Calculations on LuFe$_2$B$_2$ in No. 139 with DFT-r2SCAN yield a density of states at the Fermi energy of 0.31 per eV per atom.